First-principles data

crystal	space group	case	method	calculated band gap [eV]
SrSnV2O8	P-3m1	biaxial ε_∥ = -4.5%, (11-20) plane	PBEsol	3.20
Rb3K3Hg3Te2Se	Imm2	-	DD-RSH-CAM	2.79
AlSiCN	P3m1	-	TM	3.28
HgBiSbF8	Cm	-	HSE06	4.19